| Compound | Space group | Method | Cell volume per atom [Å^3/atom] |
|---|---|---|---|
| orthorhombic MoSnGe2 | Pmc21, no. 26 | PBEsol | 20 |